With DFT-HSE06, we obtain for La2Zn2AsSbO2 [P4mm] a lattice constant a of 4.161 angstrom, a cell parameter along the c axis of 9.382 angstrom, a theoretical density of 6.515 g cm⁻³, an average nearest-neighbor distance of 2.503 angstrom, a shortest Sb nearest-neighbour distance of 2.710 angstrom and a longest Sb bond length in the first coordination shell of 2.710 angstrom.